We ran vdW-DF-C09 on a (10-10)-oriented CaPtAl surface in P-62m (t_film = 17.8 Å) and found that its work function is 2.15 eV.

We ran r2SCAN+SOC on a neutral silicon-on-germanium antisite (Si_{Ge}) (site 5 of 7) in Ge₇SiC₄ in P3m1 (vs. pure elements, 36 atoms/cell) (remark: doubtful: it includes the strain energy of another functional's geometry) and found that its ΔE_f is -0.52 eV.

We ran GAM on a 2D sheet of YZnPS and found that its E_vac − E_CBM is 4.57 eV.

When a (100)-oriented Na₄InBr₅ surface in I4/m (t_film = 19.2 Å) is calculated with HSE, the E_vac − E_VBM is 4.72 eV.

We ran GGA-PBEsol on a manganese substitutional (Mn_{W}) (12-fold site) in A15 W (substituted fraction x = 1/32) and found that its a-axis lattice constant is 5.016 Å, its doped-site bond distance d_avg, averaged over the 12 nearest neighbours is 2.767 Å and its volume change per atom is -1.003 %.

We ran SevenNet-0 (machine-learned potential) on BaO₆Cl₂ in Fdd2 and found that its volume is 17.9 Å^3/atom.

When a (100)-oriented SrLaSi₄ surface in I-4m2 (t_film = 4.4 Å) is calculated with HISS+SOC, the theoretical bandgap energy is 0.00 eV.

We ran r2SCAN+rVV10 on a (110)-oriented Ti₅Mn₄Co surface in P4/mmm (t_film = 6.2 Å) (remark: doubtful) and found that its net spin moment is 0.69 μB/atom.

We ran vdW-DF-C09 on Cu substituting for Co (6-fold site) in Co2Al5 in P63/mmc (1 in 8) and found that its D(E) averaged from about 0.4 eV below to about 0.4 eV above E_F is 0.305 states/eV per atom.

When arsenic at the silicon position (As_{Si}) in YSi₂ in P6/mmm (12.5% As doping) is calculated with HSE, the D(E) averaged from about 0.4 eV below to about 0.4 eV above E_F is 0.399 states/eV per atom.

We ran r2SCAN+rVV10 on In substituting for Ge (site 1 of 5) in Sn2Ge6Se7Te in Cm (1 in 12) and found that its substitution energy E_sub is -0.34 eV.

When tellurium at the iodine position (Te_{I}) in BiSeI in P2₁/m (substituted fraction x = 1/8) is calculated with r2SCAN+D3(BJ) (remark: doubtful), the net spin magnetisation per cell is 0.339 μ_B and the highest spin magnetic moment among all atomic sites is 0.156 μ_B.

When Mn₄Ni₅PdCu₂ in I4mm is calculated with r²SCAN, the enthalpy of formation is -0.20 eV per atom.

We ran GGA-PBEsol on Ta₅Ti₃Si₈ in Cm and found that its enthalpy of formation is -0.64 eV per atom.

We ran HSE on a neutral Ag vacancy in Ag4SnBi in F-43m (24-atom cell) and found that its D(E) averaged from about 0.4 eV below to about 0.4 eV above E_F is 0.324 states/eV per atom.

We ran HSE on a (010)-oriented HgZn₂Te₃ surface in Cc (t_film = 19.8 Å) and found that its theoretical minimum direct band gap is 1.676 eV.

When Nb₂WSiGe in Pmc2₁ is calculated with r²SCAN, the mean bond length at the Ge site for 9-fold coordination is 2.644 Å.

When the (110) surface of BaCaZn in I4mm (13.6 Å film) is calculated with HSE, the D(E) averaged from about 0.2 eV below to about 0.2 eV above E_F is 0.775 states/eV per atom.

We ran GGA-PBEsol on a (0001)-oriented MgNiO₃ surface in R-3 (t_film = 18.0 Å) and found that its E_vac − E_VBM is 7.12 eV.

When Mg₆BiSbN in F-43m is calculated with LDA, the D(E) averaged from about 0.4 eV below to about 0.4 eV above E_F is 0.383 states/eV per atom.

When a (110)-oriented Hf₂PdAu₃ surface in P4mm (t_film = 9.9 Å) is calculated with GGA-PBEsol, the work function is 4.61 eV.

We ran LDA on a (001)-oriented CaO₂ surface in Immm (t_film = 11.4 Å) and found that its E_vac − E_CBM is 2.40 eV.

When bismuth at the molybdenum position (Bi_{Mo}) in MoP in P3m1 (substituted fraction x = 1/18) is calculated with HSE, the substitution energy E_sub is 6.45 eV.

We ran r²SCAN on a (110) film of MnNi3Ga (about 8 Å thick (on the ordered crystal's own axes)) and found that its D(E) averaged from about 0.2 eV below to about 0.2 eV above E_F is 0.643 states/eV per atom, its spin polarization near E_F is -35.72 % and its highest spin magnetic moment among all atomic sites is 4.004 μ_B.